First-principles data

We ran rev-vdW-DF2 on Fe/Cl/Si(100)-(2×1) (single Fe adatom, one Cl per dimer atom) (remark: the same calculation in r2SCAN+rVV10 missed its lab check on barriers; the adatom is metastable, as it's lower once it enters or rearranges the surface; it may sink or react before it hops; it lies within the top layers, so is no ordinary adatom) and found that its E_a for hopping along the fast-diffusion direction is 1.014 eV and its hopping diffusion barrier along the second easiest direction is 1.358 eV.

We ran DD-PBE0 on HSE06 geometries on S on N's site next to Ti on Al's site in wurtzite AlN (P63mc) (charge +1, spin 1/2, about Cs symmetry, nucleus: Ti with 4 N at 1.91 to 2.38 Å and 1 S at 2.36 Å, part of the defect and with the most spin) and found that its spin density integrated over the atom's Voronoi cell is 0.835 electrons.